First-principles data

[RPBE//r²SCAN+rVV10] a-SiO2 with Si-CH3 species at an areal density of 4.1 nm⁻², etch step (*O)3Si(CH3) + HF(g) + H2O(g) → (*O)2SiF(CH3) + *OH + H2O(g) (HF breaking the Si-O back bond, with H2O as the proton's relay), Si site, reactant r(Si-O) = 1.62, 1.64, 1.67 Å and r(Si-C) = 1.85 Å, rupture of the 1.62 Å bond, A_cell = 1.45 nm² (remark: not checked against measurements; one patch of a glass that a learned potential made; one site of one small amorphous model): energy change on co-adsorbing the two unreacted molecules (negative means bound) = -0.52 eV, overall reaction energy at the best site identified (reactants and products both separated) = -2.00 eV
[rev-vdW-DF2//r²SCAN+rVV10] Si(100)-2×1 with the dangling bond of every dimer atom saturated by one H, etch step (*Si)2(*SiH)SiF + HF(g) + H2O(g) → (*Si)2SiF2 + *SiH2 + H2O(g) (HF breaking the Si-Si dimer bond, with H2O as the proton's relay; doped with As; As in place of a subsurface Si, two bonds from the site), A_cell = 1.18 nm² (remark: not checked against measurements; a state is metallic, and so sensitive to the k-mesh): energy change on co-adsorbing the two unreacted molecules (negative means bound) = -0.77 eV